DFT results

With SevenNet-0 (machine-learned potential), we obtain for intermetallic Y3IrAu2In3 [P-62m] a bulk modulus of 85 GPa.
With MACE-MPA-0 (machine-learned potential), we obtain for intermetallic PtNi2Cu5 [I4/mmm] a bulk modulus of 162 GPa.
Calculations on Fe2CoPd [P4/mmm] with SevenNet-l3i5 (machine-learned potential) yield a bulk modulus of 130 GPa.
With MACE-MPA-0 (machine-learned potential), we obtain for Hf5TiZr2O2 [I4/mmm] a bulk modulus of 123 GPa.
Calculations on Fe2Co3Si3 [Amm2] with PET-OMat-S (machine-learned potential) yield a bulk modulus of 206 GPa.
With SevenNet-0 (machine-learned potential), we obtain for CdHgZn8Se6Te4 [C2] a bulk modulus of 48 GPa.
With PBEsol, we obtain for intermetallic Ru4FeIr4 [I4/mmm] a bulk modulus of 336 GPa.
Calculations on intermetallic CaY3Bi4 [P2/c] with PBEsol yield a bulk modulus of 52 GPa.
With PET-OMat-S (machine-learned potential), we obtain for intermetallic BaCu2Al [C2/m] a bulk modulus of 46 GPa.
Calculations on Ag2GeO3 [Cmc2_1] with MACE-MPA-0 (machine-learned potential) yield a bulk modulus of 60 GPa.
With MACE-MPA-0 (machine-learned potential), we obtain for Zr2In [Cmcm] a bulk modulus of 98 GPa.
Calculations on intermetallic Mg2LaPt [Cmcm] with SevenNet-l3i5 (machine-learned potential) yield a bulk modulus of 59 GPa.
Calculations on Mn6Co5Ni [Immm] with PBEsol yield a bulk modulus of 212 GPa.
Calculations on intermetallic Ta2TiW3Mo10 [Pmmm] with PBEsol yield a bulk modulus of 268 GPa.
Calculations on HfRhAs [Pnma] with PBEsol yield a bulk modulus of 202 GPa.
With SevenNet-l3i5 (machine-learned potential), we obtain for U4N4ICl3 [I4mm] a bulk modulus of 20 GPa.
With MACE-MPA-0 (machine-learned potential), we obtain for PdNiAuIn2 [P3m1] a bulk modulus of 90 GPa.
With SevenNet-0 (machine-learned potential), we obtain for La2Ag2O5 [C2/m] a bulk modulus of 78 GPa.
Calculations on MgCd2ZnS3Te [Pm] with PBEsol yield a bulk modulus of 57 GPa.
Calculations on InGa3PSb3 [P1] with PBEsol (remark: doubtful: it relaxed to a cell whose proportions differ from the given one's by over 8%) yield a bulk modulus of 53 GPa.
With MACE-MPA-0 (machine-learned potential), we obtain for MoNi2Si2 [P4/mbm] a bulk modulus of 263 GPa.
With r²SCAN, we obtain for calcium iron silicide (CaFe2Si2) [Fmmm] (remark: doubtful) a bulk modulus of 101 GPa.
Calculations on scandium copper selenide (Sc2CuSe) [Cmcm] with PET-OMAD-S (machine-learned potential) yield a bulk modulus of 87 GPa.
With r²SCAN, we obtain for intermetallic Y2RhPd [I4/mmm] a bulk modulus of 106 GPa.